DFT results

According to r2SCAN+rVV10, Cu2Sn3SiN4 [P-1] has a volume of 18.1 Å³ per atom.

At the r2SCAN+rVV10 level, BiP4 [Amm2, No. 38] (no spin) shows a volume of 23.9 Å³ per atom.